C16H22Br6F2As2Sn (space group P-1) / rVV10 / shear modulus (Hill average) 3.92 GPa / Young's modulus (Hill average) 10.47 GPa / Poisson's ratio (Hill average) 0.336
AuTi4Hf2Sb (space group Pm) / PET-OMat-S (machine-learned potential) / shear modulus (Hill average) 59.75 GPa / Young's modulus (Hill average) 153.7 GPa / Poisson's ratio (Hill average) 0.286 / longitudinal speed of sound in a polycrystal 4.536 km/s / transverse speed of sound in a polycrystal 2.482 km/s / elastic Debye temperature 311.2 K
AgSmSe2 (space group R-3m) / PET-OMat-S (machine-learned potential) / shear modulus (Hill average) 13.29 GPa / Young's modulus (Hill average) 36.90 GPa / elastic constant C11 99.85 GPa / elastic constant C12 44.17 GPa / elastic constant C13 40.01 GPa / elastic constant C33 63.33 GPa
PdYAs2 (space group P4/nmm) / PET-OMat-S (machine-learned potential) / shear modulus (Hill average) 40.81 GPa / Young's modulus (Hill average) 105.7 GPa / elastic constant C11 131.2 GPa / elastic constant C12 55.93 GPa / elastic constant C13 70.12 GPa / elastic constant C33 117.1 GPa
Sn3Ti3Ta2Zr (space group Amm2) / PET-MAD-S 1.6 (machine-learned potential) / shear modulus (Hill average) 44.77 GPa / Young's modulus (Hill average) 119.9 GPa / Poisson's ratio (Hill average) 0.339 / longitudinal speed of sound in a polycrystal 4.523 km/s / transverse speed of sound in a polycrystal 2.233 km/s / elastic Debye temperature 276.9 K
Cs2Se5 (space group C2/m) / PET-OMAD-S (machine-learned potential) / shear modulus (Hill average) 7.46 GPa / Young's modulus (Hill average) 18.56 GPa / Poisson's ratio (Hill average) 0.244 / longitudinal speed of sound in a polycrystal 2.152 km/s / transverse speed of sound in a polycrystal 1.253 km/s / elastic Debye temperature 129.1 K
InZnY2 (space group Amm2) / PET-MAD-S 1.6 (machine-learned potential) / shear modulus (Hill average) 28.07 GPa / Young's modulus (Hill average) 72.62 GPa / energy relative to the P4/mmm structure 21.48 meV/atom / Poisson's ratio (Hill average) 0.293 / longitudinal speed of sound in a polycrystal 4.085 km/s / transverse speed of sound in a polycrystal 2.209 km/s
FeCo2Pd5 (space group Cmmm) / SevenNet-0 (machine-learned potential) / shear modulus (Hill average) 48.53 GPa / Young's modulus (Hill average) 132.2 GPa / Poisson's ratio (Hill average) 0.362 / longitudinal speed of sound in a polycrystal 4.653 km/s / transverse speed of sound in a polycrystal 2.166 km/s / elastic Debye temperature 300.1 K
Ni3Co5 (space group Cmmm) / PET-OMat-S (machine-learned potential) / shear modulus (Hill average) 94.80 GPa / Young's modulus (Hill average) 242.6 GPa / Poisson's ratio (Hill average) 0.279 / longitudinal speed of sound in a polycrystal 5.853 km/s / transverse speed of sound in a polycrystal 3.239 km/s / elastic Debye temperature 485.9 K
Ca4S3 (space group R-3m) / PET-OMat-S (machine-learned potential) / shear modulus (Hill average) 27.55 GPa / Young's modulus (Hill average) 67.55 GPa / elastic constant C11 81.21 GPa / elastic constant C12 22.77 GPa / elastic constant C13 20.71 GPa / elastic constant C33 79.14 GPa
CoAuCuBi3 (space group P-3m1) / MACE-MPA-0 (machine-learned potential) / shear modulus (Hill average) 24.94 GPa / Young's modulus (Hill average) 66.77 GPa / elastic constant C11 96.75 GPa / elastic constant C12 56.88 GPa / elastic constant C13 50.76 GPa / elastic constant C33 111.7 GPa
Cu2YMg (space group P63/mmc) / SevenNet-0 (machine-learned potential) / shear modulus (Hill average) 27.08 GPa / Young's modulus (Hill average) 72.53 GPa / elastic constant C11 99.90 GPa / elastic constant C12 54.87 GPa / elastic constant C13 60.61 GPa / elastic constant C33 134.1 GPa
CoTeI (space group P21/m) / rev-vdW-DF2 / shear modulus (Hill average) 18.76 GPa / Young's modulus (Hill average) 47.13 GPa / Poisson's ratio (Hill average) 0.256
MnTiVTe4 (space group Cm) / PET-OMat-S (machine-learned potential) (remark: not the ground state) / shear modulus (Hill average) 25.42 GPa / Young's modulus (Hill average) 61.79 GPa / Poisson's ratio (Hill average) 0.215 / longitudinal speed of sound in a polycrystal 3.310 km/s / transverse speed of sound in a polycrystal 1.993 km/s / elastic Debye temperature 225.6 K
GaIr3C (space group Pm-3m) / MACE-MPA-0 (machine-learned potential) / shear modulus (Hill average) 58.06 GPa / Young's modulus (Hill average) 160.4 GPa / elastic constant C11 378.1 GPa / elastic constant C12 148.4 GPa / elastic constant C44 35.39 GPa / Poisson's ratio (Hill average) 0.381
Na9NTe3 (space group Pm-3m) / PET-OMat-S (machine-learned potential) / shear modulus (Hill average) 14.02 GPa / Young's modulus (Hill average) 34.98 GPa / elastic constant C11 39.03 GPa / elastic constant C12 15.07 GPa / elastic constant C44 15.58 GPa / Poisson's ratio (Hill average) 0.247
InHfSe2 (space group R-3m) / PET-OMat-S (machine-learned potential) / shear modulus (Hill average) 13.61 GPa / Young's modulus (Hill average) 36.22 GPa / elastic constant C11 78.13 GPa / elastic constant C12 21.85 GPa / elastic constant C13 12.27 GPa / elastic constant C33 72.71 GPa
Sn4H6Cl10Si4 (space group P-1) / rVV10 / shear modulus (Hill average) 4.80 GPa / Young's modulus (Hill average) 12.10 GPa / Poisson's ratio (Hill average) 0.261
AlIrCo (space group F-43m) / PET-OMat-S (machine-learned potential) / shear modulus (Hill average) 28.79 GPa / Young's modulus (Hill average) 81.21 GPa / elastic constant C11 181.0 GPa / elastic constant C12 136.5 GPa / elastic constant C44 34.17 GPa / Poisson's ratio (Hill average) 0.411
Be2Si2BiAs3 (space group C2) / SevenNet-l3i5 (machine-learned potential) / shear modulus (Hill average) 27.37 GPa / Young's modulus (Hill average) 71.38 GPa / Poisson's ratio (Hill average) 0.304 / longitudinal speed of sound in a polycrystal 4.435 km/s / transverse speed of sound in a polycrystal 2.354 km/s / elastic Debye temperature 282.4 K
Fe2Co5Ni (space group I4/mmm) / PET-OMat-S (machine-learned potential) / shear modulus (Hill average) 80.18 GPa / Young's modulus (Hill average) 209.0 GPa / elastic constant C11 315.3 GPa / elastic constant C12 67.78 GPa / elastic constant C13 151.1 GPa / elastic constant C33 222.0 GPa
Sn2CuPd3Sb6 (space group R-3) / MACE-MPA-0 (machine-learned potential) / shear modulus (Hill average) 14.95 GPa / Young's modulus (Hill average) 41.89 GPa / elastic constant C11 87.54 GPa / elastic constant C12 58.80 GPa / elastic constant C13 61.99 GPa / elastic constant C33 95.62 GPa
CaSbO3 (space group R-3) / SevenNet-l3i5+D3(BJ) (machine-learned potential) / shear modulus (Hill average) 53.26 GPa / Young's modulus (Hill average) 139.0 GPa / elastic constant C11 225.5 GPa / elastic constant C12 111.7 GPa / elastic constant C13 72.57 GPa / elastic constant C33 146.1 GPa
TlSbF8 (space group Amm2) / PET-MAD-S 1.6 (machine-learned potential) / shear modulus (Hill average) 16.38 GPa / Young's modulus (Hill average) 44.25 GPa / Poisson's ratio (Hill average) 0.351 / longitudinal speed of sound in a polycrystal 3.519 km/s / transverse speed of sound in a polycrystal 1.685 km/s / elastic Debye temperature 235.4 K
Mg3FeLu4 (space group P4/mmm) / PET-OMat-S (machine-learned potential) / shear modulus (Hill average) 26.92 GPa / Young's modulus (Hill average) 67.95 GPa / elastic constant C11 104.2 GPa / elastic constant C12 6.13 GPa / elastic constant C13 38.21 GPa / elastic constant C33 57.60 GPa
In6AgAuNi4 (space group P2/m) / PET-OMat-S (machine-learned potential) / shear modulus (Hill average) 34.62 GPa / Young's modulus (Hill average) 92.08 GPa / Poisson's ratio (Hill average) 0.330 / longitudinal speed of sound in a polycrystal 3.950 km/s / transverse speed of sound in a polycrystal 1.990 km/s / elastic Debye temperature 247.0 K
Ti2MoAl (space group P4/mmm) / MACE-MPA-0 (machine-learned potential) / shear modulus (Hill average) 69.51 GPa / Young's modulus (Hill average) 178.5 GPa / elastic constant C11 233.1 GPa / elastic constant C12 107.8 GPa / elastic constant C13 88.05 GPa / elastic constant C33 208.8 GPa
ScSiSe3 (space group P-31m) / DFT (LDA) / shear modulus (Hill average) 20.26 GPa / Young's modulus (Hill average) 50.41 GPa / elastic constant C11 108.0 GPa / elastic constant C12 25.68 GPa / elastic constant C13 10.62 GPa
NaK2P (space group P63/mmc) / SevenNet-0 (machine-learned potential) / shear modulus (Hill average) 8.19 GPa / Young's modulus (Hill average) 21.46 GPa / elastic constant C11 28.80 GPa / elastic constant C12 14.41 GPa / elastic constant C13 14.09 GPa / elastic constant C33 26.16 GPa
Hf3Co2NiSi3 (space group P3m1) / MACE-MPA-0 (machine-learned potential) / shear modulus (Hill average) 41.90 GPa / Young's modulus (Hill average) 114.5 GPa / elastic constant C11 213.7 GPa / elastic constant C12 115.5 GPa / elastic constant C13 118.4 GPa / elastic constant C33 166.6 GPa
Zn2Mg2SeTe3 (space group P3m1) / SevenNet-0+D3(BJ) (machine-learned potential) / shear modulus (Hill average) 13.20 GPa / Young's modulus (Hill average) 36.05 GPa / elastic constant C11 64.58 GPa / elastic constant C12 37.95 GPa / elastic constant C13 32.09 GPa / elastic constant C33 68.79 GPa
Hg7S2Se2Te3 (space group R3m) / Stillinger-Weber (force field) / shear modulus (Hill average) 16.34 GPa / Young's modulus (Hill average) 44.16 GPa / elastic constant C11 70.84 GPa / elastic constant C12 38.19 GPa / elastic constant C13 36.80 GPa / elastic constant C33 79.43 GPa